When Bi1 La4 S7 in #115 (at a pressure of 2 GPa) is calculated with OFR2, the calculated band gap is 0.0 eV.

We ran BEEF-vdW on As1 Ba1 Ru1 in #129 and found that its calculated band gap is 0.0 eV.

When WSnO4 in Pnna is calculated with HSE06, the calculated band gap is 2.2 eV. When WSnO4 (Pnna) is measured, the band gap is 1.7 eV (α, orthorhombic).

We ran r2SCAN on Ba2 I6 Sr1 in #189 (-0.8% strain applied along the [11-20] axis) and found that its calculated band gap is 3.3 eV.